First-principles data

According to r2SCAN+rVV10, monoclinic Ba2NHI2 (space group P2_1/c, No. 14) has a theoretical energy band gap of 2.40 eV.
At the r2SCAN level, orthorhombic LaTi2O5F (space group Pnma, No. 62) shows a mass density of 5.01 g/cm3, a signed distance to the hull of all other phases (positive above) of 13 meV per atom and an E_coh per atom of 6.77 eV per atom.